Compound, System, Theory, Remark, Transition level above valence band of amorphous In2O3 (+2/+1) [eV]
V_O defect in the interface region of a-HfO2 on a-In2O3, "6.5 Å from interface 1 in a-In2O3, coordinated by 4 In", HISS, one site in one model; one charge is only metastable; the glass itself may hold the carrier; a charge may be bound only by the small cell; a lower structure may be missing; the same calculation in HSE06 missed its lab check, 3.31